First-principles data

- ordered Cd₀.₈Zn₀.₂Se in I4̄, biaxially strained by -1.2% in the (001) plane: Stillinger-Weber (force field) strain energy per atom 2.329 meV atom⁻¹, average in-plane normal stress (+ tensile, − compressive) -1.174 GPa
- InSH in Pm, [001] axis strained uniaxially by +2%: r2SCAN+D3(BJ) strain energy per atom 1.413 meV atom⁻¹, uniaxial tensile stress (negative in compression) 1.082 GPa
- Ca₂TeF₂ in P3̄m1, biaxially strained by -0.5% in the (112̄0) plane: LDA strain energy per atom 0.392 meV atom⁻¹, average in-plane normal stress (+ tensile, − compressive) -0.631 GPa
- V₇Rh in I4/mmm, biaxially strained by -2% in the (001) plane: PBEsol strain energy per atom 12.14 meV atom⁻¹, average in-plane normal stress (+ tensile, − compressive) -7.981 GPa
- rock-salt YN in Fm-3m, -1.6% biaxial strain in the (110) plane: SOGGA strain energy per atom 9.137 meV atom⁻¹, average in-plane normal stress (+ tensile, − compressive) -6.482 GPa
- Ag₂HfS₂Se in C2/m, +2% strain along the [010] axis, no transverse cell relaxation: PET-OMat-S (machine-learned potential) strain energy per atom 2.245 meV atom⁻¹, uniaxial tensile stress (negative in compression) 1.484 GPa
- Ru₂Al₃ in I4/mmm, +1.5% strain along the [100] axis, no transverse cell relaxation: SevenNet-l3i5 (machine-learned potential) strain energy per atom 2.101 meV atom⁻¹, uniaxial tensile stress (negative in compression) 3.163 GPa
- Sc₄FeAl₃ in P4/mmm, biaxially strained by +2.4% in the (001) plane, cell otherwise fixed: PET-OMat-S (machine-learned potential) strain energy per atom 12.10 meV atom⁻¹, average in-plane normal stress (+ tensile, − compressive) 4.085 GPa